We ran r2SCAN + T-matrix and Boltzmann transport on a Co dopant on a C site in 3C-silicon carbide (F-43m, no. 216) (off-site Co (Co_i-vacancy-like), q = +2, spin moment 1 μ<sub>B</sub> per defect, n<sub>def</sub> = 1×10²⁰ cm⁻³, carrier scattering not included) (remark: this method missed its lab check on dopants that give free carriers; the defect's scattering is probably a little low; leaves out scattering by the defect's spin or reorientation; may not be converged in the phonon mesh; rough, as a distortion around the defect is nearly unstable) and found that its suppression of the phonon thermal conductivity at 300 K is 73 % and its thermal resistivity increment ΔW (300 K) is 5.4 m K/kW.